We ran PBEsol on Sr2CaZn (P4mm) and found that its ΘD (elastic) is 203.1 K.

When Nb3CN2 (Amm2) is calculated with HSE06, the ΘD (elastic) is 701.3 K.

We ran PBEsol on LaPdPt4 (Cmmm) and found that its ΘD (elastic) is 282.2 K.

We ran PBEsol+D3(BJ) on Ba2CaBi2 (P-3m1) and found that its ΘD (elastic) is 129.6 K.

When CdLaLuSiO6 (R3) is calculated with PBEsol, the ΘD (elastic) is 401.2 K.

When Al3BP3As (Pmm2) is calculated with MACE-MPA-0 (machine-learned potential), the ΘD (elastic) is 473.7 K.

When BaNiCu (P-6m2) is calculated with PBEsol, the ΘD (elastic) is 229.2 K.

We ran PBEsol on ordered Na0.5Li0.5NbS2 (P-3m1) and found that its ΘD (elastic) is 472.2 K.

When CoSnPb (Ima2) is calculated with PET-OMat-S (machine-learned potential), the ΘD (elastic) is 227.2 K.

When ordered Rb0.5Na0.5ZnAs (P-3m1) is calculated with PBEsol, the ΘD (elastic) is 269.7 K.

When Mg2Y (I4/mmm) is calculated with LDA, the ΘD (elastic) is 308.7 K.

We ran PBEsol on Ta2VSi6 (C222) and found that its ΘD (elastic) is 599.7 K.

When Hf2NSe (R3m) is calculated with PBEsol, the ΘD (elastic) is 361.2 K.

We ran HSE06 on ZrIn2Al (I-4m2) and found that its ΘD (elastic) is 363.6 K.

When BaCdAsH (P4/nmm) is calculated with HSE06, the ΘD (elastic) is 239.5 K.

We ran r2SCAN on MgPb4S5 (Immm) and found that its ΘD (elastic) is 223.6 K.